Calculated properties

At the r2SCAN+rVV10 level, MgMnGa4Se8 [#5] shows a main component Vzz of the EFG tensor at Mg of 0.35 ×10²¹ V/m², an electric field gradient asymmetry η at the magnesium nucleus of 0.12, a size of the Mg NMR quadrupolar coupling CQ of 1.67 MHz, a highest Mg NQR frequency of 0.500 MHz, a main component Vzz of the EFG tensor at Mn of 1.38 ×10²¹ V/m² and an electric field gradient asymmetry η at the manganese nucleus of 0.13.

At the r2SCAN level, Li2Tl [#63] shows an ε″ (interband, 0.5 eV) of 29, an ε″ (interband, 0.75 eV) of 27, an ε″ (interband, 1 eV) of 22, an ε″ (interband, 1.25 eV) of 15, an ε″ (interband, 1.5 eV) of 19 and an ε″ (interband, 2 eV) of 12.

According to r2SCAN+rVV10, TlBa5I5 [#12] has a main component Vzz of the EFG tensor at Tl of 9.81 ×10²¹ V/m² and an electric field gradient asymmetry η at the thallium nucleus of 0.77.

According to r2SCAN, Y2Ni3PdGe4 [#115] has an avg. Bader vol. (Y) of 15.1 Å3, an avg. Bader vol. (Ni) of 14.6 Å3, an avg. Bader vol. (Pd) of 18.9 Å3 and an avg. Bader vol. (Ge) of 17.5 Å3.